Calculated properties

According to DFT (PBEsol), Mn2AlGaN (P4/mmm) has a formation enthalpy of -0.2 eV/atom. According to PET-OMAD-S (machine-learned potential), InAl2N2As (P3m1) has a formation enthalpy of -0.4 eV/atom. At the DFT (PBEsol) level, HgMg2S3 (P3m1) shows a formation enthalpy of -1.0 eV/atom. At the r2SCAN meta-GGA level, Ti2MnIn (P4/mmm) shows a formation enthalpy of -0.2 eV/atom. At the MS1 level, CrTa4NbSi6 (P2/m) (remark: doubtful: it includes the strain energy of another functional's geometry) shows a formation enthalpy of 0.2 eV/atom. At the r2SCAN meta-GGA level, GaAl3SbAs3 (P3m1) shows a formation enthalpy of -0.4 eV/atom. According to r2SCAN+D3(BJ), C2Cl4N3Bi (Cmcm) has a formation enthalpy of 0.0 eV/atom. At the r2SCAN+rVV10 level, V2Sn3S2Se8 (P3m1) shows a formation enthalpy of -0.6 eV/atom. According to optB88-vdW, Co2Cu2Al3 (I4mm) (remark: doubtful: it includes the strain energy of another functional's geometry) has a formation enthalpy of -0.3 eV/atom. At the MACE-MPA-0 (machine-learned potential) level, ZrTiTa2Nb4Ge4 (Pmm2) shows a formation enthalpy of -0.5 eV/atom. According to BEEF-vdW, ZrNbSe2Te2 (P3m1) has a formation enthalpy of -0.8 eV/atom. According to MS-PBEl, LiHfRh4Zn2 (P4/mmm) (remark: doubtful: it includes the strain energy of another functional's geometry) has a formation enthalpy of -0.6 eV/atom.